{"formula": "NaMgPO4", "sg": "I-4", "xc": "r²SCAN, of the electrons alone, at long wavelengths", "refractive index": 1.474, "birefringence": 0.005}
{"formula": "VLiO₃", "sg": "#161", "xc": "r²SCAN, of the electrons alone, at long wavelengths", "refractive index": 2.330, "birefringence": 0.289}
{"formula": "CoCaKH₆", "sg": "#216", "xc": "r²SCAN, of the electrons alone, at long wavelengths", "refractive index": 1.867, "birefringence": 0.000}
{"formula": "Y2O2S", "sg": "P63/mmc", "expt.": "Y2O2S (P-3m1): refractive index = 2.16", "xc": "r²SCAN, of the electrons alone, at long wavelengths", "refractive index": 2.176, "birefringence": 0.005}
{"formula": "SrHfO3", "sg": "Pnma", "xc": "r²SCAN, of the electrons alone, at long wavelengths", "refractive index": 2.020, "birefringence": 0.009}
{"formula": "Sn₂ZrO₆", "sg": "#58", "xc": "r²SCAN, of the electrons alone, at long wavelengths", "refractive index": 2.061, "birefringence": 0.117}
{"formula": "NbO₂", "sg": "#14", "xc": "r²SCAN, of the electrons alone", "refractive index": 3.324, "birefringence": 0.359}
{"formula": "Nd2Ti3O9", "sg": "C2/m", "xc": "PBEsol, of the electrons alone, at long wavelengths", "refractive index": 2.469, "birefringence": 0.026}
{"formula": "KZnCO₃F", "sg": "#174", "xc": "r²SCAN, of the electrons alone, at long wavelengths", "refractive index": 1.572, "birefringence": 0.125}
{"formula": "RbMgHF2", "sg": "P4/mmm", "xc": "r²SCAN, of the electrons alone, at long wavelengths", "refractive index": 1.562, "birefringence": 0.015}
{"formula": "Li2YReO6", "sg": "R3", "xc": "r²SCAN, of the electrons alone, at long wavelengths", "refractive index": 2.190, "birefringence": 0.051}
{"formula": "Cs2Ge2Br3Cl3", "sg": "P3m1", "xc": "r²SCAN, of the electrons alone, at long wavelengths", "refractive index": 1.815, "birefringence": 0.050}
{"formula": "Zr₂Sm₂O₇", "sg": "#227", "xc": "r²SCAN, of the electrons alone, at long wavelengths", "refractive index": 2.104, "birefringence": 0.000}
{"formula": "Be₃Na₂O₄", "sg": "#155", "xc": "r²SCAN, of the electrons alone, at long wavelengths", "refractive index": 1.649, "birefringence": 0.003}
{"formula": "Na₂KBN₂", "sg": "#139", "xc": "r²SCAN, of the electrons alone, at long wavelengths", "refractive index": 1.735, "birefringence": 0.137}
{"formula": "LiBa2CuP2", "sg": "Pnma", "xc": "r²SCAN, of the electrons alone, at long wavelengths", "refractive index": 3.015, "birefringence": 0.173}